Zr2ZnN in R-3m
functional: PET-OMat-S (machine-learned potential)
remark: without LO-TO splitting
maximum zone-center phonon frequency (no LO-TO splitting): 506 1/cm

YGe2NbO6 in Amm2
functional: SevenNet-l3i5+D3(BJ) (machine-learned potential)
remark: without LO-TO splitting
maximum zone-center phonon frequency (no LO-TO splitting): 762 1/cm

Hf2ZrS3Se3 in P31m
functional: rVV10
remark: without LO-TO splitting
maximum zone-center phonon frequency (no LO-TO splitting): 291 1/cm

SmZn2Al2 in I4/mmm
functional: SevenNet-l3i5 (machine-learned potential)
remark: not the ground state; without LO-TO splitting
maximum zone-center phonon frequency (no LO-TO splitting): 263 1/cm

Y6As5Bi in C2/m
functional: MACE-MPA-0 (machine-learned potential)
remark: without LO-TO splitting
maximum zone-center phonon frequency (no LO-TO splitting): 196 1/cm

Co4NiCu2 in R-3m
functional: EAM (force field)
remark: without LO-TO splitting
maximum zone-center phonon frequency (no LO-TO splitting): 306 1/cm

Ni3AgAl4 in R3m
functional: SevenNet-0 (machine-learned potential)
remark: without LO-TO splitting
maximum zone-center phonon frequency (no LO-TO splitting): 316 1/cm

MnNiSn in P63/mmc
functional: GGA-PBEsol
remark: without LO-TO splitting
maximum zone-center phonon frequency (no LO-TO splitting): 249 1/cm